DFT results

Q: What does r2SCAN give for V4FeRh4 (space group I4/mmm) (remark: metallic, and in good metals electrons carry most of the heat)?
A: The B/G is 3.44, the longitudinal sound velocity vL is 5.79 km/s, the transverse acoustic velocity is 2.65 km/s, the average speed of sound is 2.99 km/s, the TD is 375 K and the κ_min is 1.1 W/(m K).

Q: What does r2SCAN give for ordered ZrSb0.5As0.25P0.25 (space group #164)?
A: The mean net atomic charge of Zr from Bader analysis is 1.57 e, the mean net atomic charge of Sb from Bader analysis is -1.30 e, the mean net atomic charge of As from Bader analysis is -1.77 e and the mean net atomic charge of P from Bader analysis is -1.92 e.

Task: estimate the HSE06 result for Cs2TlSbF6 (space group #146).
Answer: computed minimum direct band gap 4.99 eV, computed E_gap with SO coupling 4.52 eV and computed direct band gap with SOC 4.53 eV

Q: What does r2SCAN give for Sc6P2S (space group #14)?
A: The wavelength at the reflectance minimum is 460 nm and the R_min at the reflectivity dip is 33 %.